Compound	System	Theory	Remark	Result
the fifth intermediate in the aqueous cleavage of the Si-N bond of Si(NH2)2(OH)-NH2 (a cluster model of silicon nitride) by F⁻	3 further explicit waters, etchant at 1 mol/L, associative path; at this point: adduct	ωB97M-V/SMD//B3LYP-D4	-	Si-N WBO (bond to leaving group) 0.31; net atomic charge of the silicon centre from intrinsic atomic orbitals 1.78 e; net atomic charge of the leaving N from IAO population analysis -0.78 e; Wiberg bond order (WBO) of the new silicon–fluorine bond 0.47
amorphous In-Ga-Zn oxide (In:Ga:Zn = 1:2:1)	O atom (neighbours Ga at 1.81 Å (which has 4 O), In at 2.01 Å (5 O), Zn at 2.48 Å (5 O)), defect-free, quenched sample 6, 1 eV broadening, energy scale calibrated to ZnO's measured peak	LAK with a full core hole on r²SCAN geometries	such values missed their lab check; a learned potential made the glass	O K-edge absorption onset at a cross section of 0.25 Mb 531.16 eV; centre of gravity of the oxygen K-edge X-ray absorption spectrum over 528–548 eV 538.28 eV; energy of the 1st of 3 peaks in the oxygen K-edge X-ray absorption spectrum 532.9 eV; E_peak (O K-edge XAS, 2nd of 3 peaks) 535.9 eV; O K-edge XANES peak position (peak 3 of 3) 546.9 eV
the gas-phase protolysis Al(CH3CH(CH3)O)(CH3)(OH) + H2O → Al(CH3CH(CH3)O)(OH)2 + CH4	-	PBE0-D3(BJ)//ωB97X-D3(BJ)	-	298 K reaction enthalpy -124.9 kJ mol⁻¹
Cu(111) substrate under thermal ALD of Cu (Cu(hfac)(cod) dose, then H₂)	doses: 10 Pa for 2 s then 100 Pa for 10 s, with 5 s purges, cod: 1,5-cyclooctadiene, hfac: hexafluoroacetylacetonate	a mean-field microkinetic model on r²SCAN+rVV10//rev-vdW-DF2 (worse than guessing on published processes)	this model missed its lab check; the precursor already loosens a ligand as it lands; the model has no sink for the precursor's carbon, so any that stays limits growth; no sign that the precursor is stable; the window has gaps; near this end, growth that counts as self-limited may still rise with the dose	highest temperature of the ALD window, scanned from 50 to 400 °C 400 °C
(0001)-oriented α-Al₂O₃ with a hydroxylated surface (15.3 bridging OH sites/nm²)	band of the rock of CH3 bonded to Al (mixed with the bend of OH bonded to two Al; the lower in wavenumber of 2 such; one mode per cell) at the reacting site after the step O-SiMe3* + AlMe3 → O-AlMe2* + SiMe4 (earlier: SiMe3(NMe2) binds at O-H and loses NMe2 as HNMe2), cell area 1.4 nm²	r²SCAN+rVV10	such values missed their lab check in r2SCAN+rVV10; the product may have lower forms; less sure, as it couples to atoms that were held	harmonic vibrational frequency 635 cm^-1
OH-terminated m-ZrO₂(1̄11) (4.5 bridging OH nm⁻²)	N atom (bonded to 2 H and C, and to Zr of the surface; donating an H bond to O) of intact adsorbed BuNH2, θ = 0.75 nm⁻²	r²SCAN ΔSCF on r²SCAN+rVV10 geometries	not checked against measurements; a bond of the surface opens	core-level N 1s binding-energy shift (relative to N bonded to 2 H and C in gaseous BuNH2) -0.65 eV; initial-state part of the N 1s shift (relative to N bonded to 2 H and C in gaseous BuNH2) 1.10 eV; final-state (screening) part of the N 1s shift (relative to N bonded to 2 H and C in gaseous BuNH2) -1.75 eV
Si-doped polar orthorhombic Hf₀.₇₅Zr₀.₂₅O₂ (Pca2₁) with Si on 3.12% of cation sites	stress-free, one SQS (Hf₂₃Zr₈SiO₆₄), homogeneous switching, polar layers become spacers and spacers become polar	PBEsol	not checked against measurements	energy of the switched state relative to the initial state, with the dopant sites unchanged -1.1 meV per formula unit; spontaneous polarization P_s (half the switched charge along c) 49.4 μC/cm²
a-InGaZnO (In:Ga:Zn = 3:2:1)	In atom (bonded to 5 O; 3.75 Å from the defect) at an O vacancy holding one H (charge +1; as H on metal; the missing O was bonded to 4 In; nearest metals In at 2.0 Å, In at 2.2 Å, In at 2.2 Å, In at 2.3 Å and Ga at 3.3 Å)	r2SCAN	such values missed their lab check, which had only other elements; a learned potential made the glass	¹¹⁵In NQCC (C_Q) 253 MHz; EFG tensor asymmetry 0.70